Computed values

With PET-OMat-S (machine-learned potential), we obtain for RuIr$_2$NiAl$_4$ (space group R$\bar{3}$m) a formation energy from the elements of -0.84 eV per atom.
Calculations on HfNF (space group P$\bar{1}$) with PET-MAD-S 1.6 (machine-learned potential) yield a formation energy from the elements of -2.74 eV per atom.
With PBEsol, we obtain for ScInO3 (space group R3c) a formation energy from the elements of -2.59 eV per atom.
Calculations on MgZnO$_2$ (space group C2/m) with MACE-MPA-0 (machine-learned potential) yield a formation energy from the elements of -2.13 eV per atom.
With LDA, we obtain for ScGe2SbTe5 (space group P3m1) a formation energy from the elements of -0.41 eV per atom.
Calculations on BiSb3Se6 (space group Cm) with LDA (remark: doubtful: it includes the strain energy of another functional's geometry) yield a formation energy from the elements of -0.27 eV per atom.
With optB86b-vdW, we obtain for Ru$_2$PtNi (space group Pmmm) (remark: doubtful: it includes the strain energy of another functional's geometry) a formation energy from the elements of 0.11 eV per atom.
Calculations on Ga$_2$Al$_2$SiGeO$_{10}$ (space group P1) with PBEsol (remark: doubtful: it includes the strain energy of another functional's geometry) yield a formation energy from the elements of -2.35 eV per atom.